r²SCAN gives monoclinic YGeF7 [P21, no. 4] a formation enthalpy of -3.48 eV/atom.
r2SCAN + spin-orbit coupling gives tetragonal Na2MgB4N4H20 [I41/a, no. 88] a valence-band spin splitting Δ_v of 0.00 meV, a valence-band spin-splitting constant of 0.00 eV Å, a spin-splitting energy ΔE (CB) of 0.00 meV and a spin-splitting strength α in the conduction band of 0.00 eV Å.
r2SCAN+rVV10 predicts that monoclinic Na3Ce2NpTe6 [C2/m, no. 12] has a convex hull distance ΔE_hull of 0.0 meV per atom, a crystal binding energy relative to isolated atoms of 4.16 eV/atom, a density of 5.63 g/cc and a formation energy per atom including spin-orbit coupling of -1.469 eV/atom.
r²SCAN predicts that rhombohedral silver vanadium trioxide (AgVO3) [R-3, no. 148] has a C15 of 4.4 GPa.
r²SCAN gives tetragonal Pd4Sn3 [I4/mmm, no. 139] (remark: elastically unstable) a density of 10.4 g/cc.
r2SCAN+rVV10 predicts that 3R-niobium(IV) selenide [R3m, no. 160] (remark: metallic, and in good metals electrons carry most of the heat) has a bulk-to-shear modulus ratio of 1.71, a longitudinal acoustic velocity of 3.62 km s⁻¹, a shear wave velocity of 2.07 km s⁻¹, a mean acoustic wave velocity of 2.30 km s⁻¹, a Θ_D of 243 K and a κ_ph,min of 0.54 W/m·K. In the lab, NbSe2 (P63/mmc) shows a Debye temperature of 210 K.
r2SCAN+U predicts that monoclinic Na2LiCrF6 [P21/c, no. 14] has a Cr 3d orbital occupancy per atom of 3.9, a DOS-weighted average of E − E_VBM over occupied Cr 3d states of -2.10 eV, a F 2p orbital occupancy per atom of 5.7 and a DOS-weighted average of E − E_VBM over occupied F 2p states of -3.58 eV.
HSE06 gives monoclinic BaTa2N4 [Cc, no. 9] a calculated E_g^dir of 3.71 eV, a calculated band gap including spin-orbit coupling of 3.59 eV and a calculated minimum direct band gap with spin-orbit coupling of 3.70 eV.